Calculated properties

When NaMgAs [F-43m] is calculated with r2SCAN+rVV10, the enthalpy of formation is -0.70 eV/atom.
When Li2ZnSnSe4 [Pc] is calculated with r2SCAN meta-GGA, the enthalpy of formation is -0.95 eV/atom.
We ran r2SCAN meta-GGA on Ta4WGe3 [I4/mcm] and found that its enthalpy of formation is -0.30 eV/atom.
We ran r2SCAN meta-GGA on Ba(OH)Br [Pnma] and found that its enthalpy of formation is -2.21 eV/atom.
We ran r2SCAN meta-GGA on orthorhombic CeTa3O9 [#46] and found that its enthalpy of formation is -3.23 eV/atom.
When cubic Rb2GaCrCl6 [#225] is calculated with r2SCAN+U, the enthalpy of formation is -1.65 eV/atom.
When monoclinic Ba(OH)2·H2O [#8] is calculated with r2SCAN+rVV10, the enthalpy of formation is -1.63 eV/atom. Experiment gives Ba(OH)2(H2O) (phase not stated) a formation enthalpy of -299 kcal/mol (298 K).
When orthorhombic LaRu3Si2 [#74] is calculated with r2SCAN meta-GGA, the enthalpy of formation is -0.68 eV/atom.